First-principles data

[r²SCAN] LiSrTeF (P4/nmm): ρ = 4.53 g/cm^3, cohesion energy = 4.19 eV/atom
[r²SCAN] Na2PdC2 (sodium palladium carbide) (P-3m1, trigonal): ρ = 3.27 g/cm^3, cohesion energy = 4.33 eV/atom